| Formula | Symmetry | Method | Remark | Lowest optical-branch frequency at the BZ center (negative for an imaginary mode) [cm-1] |
|---|---|---|---|---|
| Nb8W | I4/mmm | DFT-PBEsol | - | 106.8 |
| Ta₄Nb₄Mo | I4/mmm, No. 139 | PET-OMAD-S (machine-learned potential) | - | 79.37 |
| Co₂AlSi | Fm3̄m, No. 225 | DFT-r2SCAN | - | 253.3 |
| NbMnAs | P-62m | DFT-r2SCAN | not the ground state; doubtful | 82.48 |